Calculated properties

Calculations on an isolated Co adatom at the B-type step (triangular microfacet) on Cu(111) with r2SCAN+rVV10 yield a ΔE(terrace → step foot) of -0.771 eV. With r2SCAN+rVV10, we obtain for a lone Ru adatom at a B step of Ru(0001) whose edge carries Sb in every third site, the step having a triangular microfacet (remark: the adatom is metastable, as it's lower once it enters or rearranges the surface; the program warned about an electronic state; functionals disagree on its spin; the slab's magnetism may be an artefact; the added element's arrangement is assumed) a ΔE(terrace → step foot) of -0.630 eV.